DFT results

## BiNbTiV [I4/mmm, #139]
WC results
remark: doubtful: it includes the strain energy of another functional's geometry
energy of mixing from Ti2VBi and Nb2VBi in the P4/mmm structure: -2.933 meV/atom